DFT results

Crystal; Space group; Theory; Remark; ΔEf [eV atom⁻¹]; experimental value
AlB5N4P2; P3m1; LDA; -; -0.44; -
orthorhombic ScTiBi₂O₆; Amm2; AM05; -; -2.21; -
monoclinic Cu₂Cd₂S₃Se; Cm; LAK; doubtful: it includes the strain energy of another functional's geometry; -0.50; -
B2 RhTi; -; vdW-DF-C09; -; -0.76; RhTi (phase not stated): formation enthalpy = -143 kJ/mol (calorimetry at 1400 K, high-temperature mixing calorimetry)
orthorhombic Ga₄P₂AsSb; Amm2; r2SCAN; -; -0.38; -
trigonal rhenium ditelluride (ReTe₂); P-3m1; r2SCAN; doubtful: it includes the strain energy of another functional's geometry; 0.23; -
tetragonal NbHfCaSrO₆; I-4; MACE-MPA-0 (machine-learned potential); -; -3.18; -
trigonal NbSrAsS₆; P312; LDA; -; -0.83; -